Simulation summary

| Formula | Case | Method | Remark | Result |
|---|---|---|---|---|
| amorphous In-Ga-Zn oxide (In:Ga:Zn = 10:1:1) | In atom (bonded to 6 O; to 5 O without the defect; 2.63 Å from the defect) at interstitial H (charge -1; as a hydroxyl; nearest metals In at 2.5 Å, In at 2.6 Å, In at 2.7 Å, In at 2.7 Å and In at 3.0 Å) | HSE06 on r2SCAN geometries | such values missed their lab check, which had only other elements; a learned potential made the glass; it may ionize in a larger cell; metals trap two of the electrons, and in HSE06 such forms are almost never as stable as charge +1; includes a lasting rearrangement of the glass | quadrupole coupling C_Q of ¹¹⁵In -136 MHz |
| In-Zn-O in the amorphous phase (In:Zn at. ratio 2:1) | In atom (bonded to 5 O; 3.90 Å from the defect) at interstitial H (charge +1; as a hydroxyl; nearest metals In at 2.6 Å, In at 2.6 Å, In at 2.7 Å, Zn at 2.8 Å and Zn at 2.9 Å) | HSE06 on r2SCAN geometries | such values missed their lab check, which had only other elements; a learned potential made the glass; the sign means little, as η is near 1 | quadrupole coupling C_Q of ¹¹⁵In 174 MHz |
| In-Ga-O in the amorphous phase (In:Ga at. ratio 2:1) | In atom (bonded to 6 O at 2.10 to 2.26 Å), defect-free, quenched sample 4 | DFT-r2SCAN | such values missed their lab check, which had only other elements; a learned potential made the glass | quadrupole coupling C_Q of ¹¹⁵In -160 MHz; field-gradient asymmetry η 0.73 |
| In-Zn-O in the amorphous phase (In:Zn at. ratio 5:1) | In atom (bonded to 7 O; 3.78 Å from the defect) at an O vacancy (charge 0; the missing O was bonded to 3 In and 1 Zn; nearest metals In at 2.1 Å, Zn at 2.1 Å, In at 2.1 Å, In at 2.4 Å and In at 3.8 Å) | LAK on r2SCAN geometries | such values missed their lab check, which had only other elements; a learned potential made the glass; it may ionize in a larger cell | quadrupole coupling C_Q of ¹¹⁵In -254 MHz |